3C-SiC, Te replacing C (Te_C), defects of charge +2 at 1 × 10²⁰ cm⁻³, no scattering by free electrons or holes; r2SCAN + T-matrix and Boltzmann transport (remark: this method missed its lab check on dopants that give free carriers; the defect's scattering is probably a little low; may not be converged in the phonon mesh); loss of lattice thermal conductivity (LTC) at 300 K 65 %; 300 K thermal resistivity rise due to defects 3.7 m K/kW